Calculated properties

Task: estimate the r2SCAN on HSE06 geometries result for Nᵢ–Hᵢ in wurtzite gallium mononitride (P6₃mc, hexagonal) (charge +1, spin 1/2, about C1 symmetry, nucleus: Ga with 4 N at 1.90 to 1.94 Å, 1.92 Å from the atom with the most spin).
Answer: quadrupole coupling eQVzz/h of ⁶⁹Ga 23.7 MHz and net spin on the atom (in its Voronoi cell) -0.005 electrons